Crystal, Symmetry, System, Method, Remark, Result, lab value
ordered Mg₀.₅Cd₀.₂₅Zn₀.₂₅Se₀.₅S₀.₅, No. 8, 4/4 superlattice, MACE-MPA-0+D3(BJ) (machine-learned potential), -, formation energy -0.97 eV per atom, -
ordered In₀.₅Ga₀.₅Se₀.₅S₀.₅, No. 6, 1/1 superlattice, r2SCAN, -, theoretical band gap 1.14 eV, -
ordered MgSe₀.₅S₀.₅, No. 129, 2/2 superlattice, r2SCAN, -, volume 19.0 Å³ per atom, -
SrO₂, No. 139, -, r2SCAN, -, density 4.755 g/cm³; mean distance to the nearest neighbour 1.857 Å; lattice constant a 3.538 Å; lattice constant c 6.674 Å; mean distance from Sr to its 10 nearest neighbours 2.607 Å, "density = 4.71 g/cm³ (tetragonal, X-ray density), a = 3.57, c = 6.63 Å (tetragonal, X-ray diffraction)"
ZnSnO₂, No. 99, 1/1 superlattice, PBE+D3(BJ), doubtful, electron effective mass 0.32 electron masses, -
ordered Ta₂Mo₀.₅W₀.₅Co, No. 129, 2/2 superlattice, EAM (force field), -, bulk modulus 169 GPa, -
Pb₃CdSe₄, No. 166, -, PBEsol, -, formation energy -0.52 eV per atom, -
RbCl, No. 221, -, PET-OMAD-S (machine-learned potential), -, shear modulus (Hill average) 11.35 GPa; Young's modulus (Hill average) 28.57 GPa; elastic constant C11 43.28 GPa; elastic constant C12 7.98 GPa; elastic constant C44 8.38 GPa; Poisson's ratio (Hill average) 0.259, "RbCl (NaCl structure, Fm-3m): Young's modulus = 19.73 GPa (polycrystal, 298 K, Voigt-Reuss-Hill average of single-crystal constants, from single-crystal elastic constants); RbCl (cubic, Fm-3m): shear modulus = 7.5 GPa (293 K, polycrystal average from single-crystal data); RbCl (rock salt, Fm-3m): Poisson's ratio = 0.299 (298 K, Hill average from single-crystal stiffnesses, ultrasonic pulse)"
ordered Na₀.₅Li₀.₅AsSe₂, No. 8, 1/1 superlattice, PBEsol, -, density 4.591 g/cm³; mean distance to the nearest neighbour 2.471 Å; lattice constant a 5.591 Å; lattice constant b 5.484 Å; lattice constant c 11.72 Å; β of the conventional cell 93.78 °, -
ordered PbSi₀.₅Ge₀.₅C₂, No. 156, 1/1 superlattice, PBE, -, volume 14.9 Å³ per atom, -
NaCuIn₂I₈, No. 156, 2/2 superlattice, PBE+D3(BJ), -, magnetic moment 0.02 μB per atom, -
HgGeO₃, No. 167, -, MACE-MPA-0 (machine-learned potential), -, bulk modulus 167 GPa, -
MoSSe, -, "sheet, two layers, turned 180°, Se over S", PBE, doubtful, electron affinity 5.03 eV, -
SrMg2N2, P-3m1, -, HSE06@PBE, -, theoretical band gap 2.78 eV, -
SnZnTe₂, -, "nanosheet, 180°-twisted bilayer, Te-on-Te stacking", PBEsol+D3(BJ), doubtful, electron affinity 5.32 eV, -
Cs2SnGeI4Br2, Pmmm, 1 + 1 superlattice, PBEsol, -, density 4.663 g/cm³; mean distance to the nearest neighbour 3.125 Å; lattice constant a 5.616 Å; lattice constant b 8.045 Å; lattice constant c 8.864 Å; mean distance from Ge to its 6 nearest neighbours 2.937 Å, -
HgZnSeS, R3m, 2 + 2 superlattice, PBE, -, formation energy -0.42 eV per atom, -
ordered Sn₀.₂₅Ge₀.₂₅Si₀.₅O₂, No. 6, 2/2 superlattice, PBE, doubtful: it includes the strain energy of another functional's geometry, formation energy -1.96 eV per atom, -
marcasite-type FeSe₂, No. 58, -, PBEsol, -, highest zone-centre vibration of the computed cell 327.1 cm⁻¹, -
ordered InP₀.₅Sb₀.₅, No. 115, -, PBEsol, -, volume 29.8 Å³ per atom, -
PtSeTe, P3m1, -, PBEsol, -, density of states within about 0.4 eV of the Fermi level 0.325 states/eV per atom, -
ordered Mo₀.₅W₀.₅S₁.₅Se₀.₅, No. 156, 1/1 superlattice, PBE+D3(BJ), -, density 7.030 g/cm³; mean distance to the nearest neighbour 2.426 Å; lattice constant a 3.182 Å; lattice constant c 12.25 Å; mean distance from Mo to its 6 nearest neighbours 2.406 Å; mean distance from W to its 6 nearest neighbours 2.466 Å, -
ordered Ga₀.₇₅Al₀.₂₅Sb₀.₅As₀.₅, No. 38, 1/1 superlattice, r2SCAN, -, electron effective mass 0.07 electron masses, -
ordered Hf₀.₅Ti₀.₅Si₀.₅Ge₀.₅, No. 47, 1/1 superlattice, PBEsol, -, density 8.297 g/cm³; mean distance to the nearest neighbour 2.631 Å; lattice constant a 3.772 Å; lattice constant b 4.614 Å; lattice constant c 7.522 Å; mean distance from Ge to its 12 nearest neighbours 2.874 Å, -